{"compound": "Ta6Zn7", "space_group": "R-3m", "system": "(01-12)-oriented surface", "method": "r²SCAN", "surface energy [J/m2]": 2.39}
{"compound": "CoAu2O5", "space_group": "C2", "system": "(001)-oriented surface", "method": "r²SCAN", "remark": "may be polar", "surface energy [J/m2]": 0.70}